{"formula": "(010)-oriented orthorhombic TiNbB2 surface", "sg": "Amm2", "case": "6.5 Å film", "xc": "r2SCAN+rVV10+SOC", "remark": "doubtful: it includes the strain energy of another functional's geometry", "surface formation energy [J/m²]": 4.0}
{"formula": "MoRe3S4Te4", "sg": "R3m", "case": "Al substituting for Mo, 1 in 4", "xc": "r2SCAN", "substitution energy [eV]": 1.2}
{"formula": "trigonal Hf4TiS2Se8", "sg": "P3m1", "case": "Va_Se⁰ center (site 3 of 8), 45-atom cell", "xc": "r2SCAN+D3(BJ)", "average nearest-neighbor outward relaxation at the defect site [Å]": 0.297, "largest displacement of a host atom [Å]": 0.319}
{"formula": "monoclinic HfNiGeSi", "sg": "P21/m", "xc": "PET-OMat-S (machine-learned potential)", "remark": "without LO-TO splitting", "maximum zone-center phonon frequency (no LO-TO splitting) [cm⁻¹]": 344}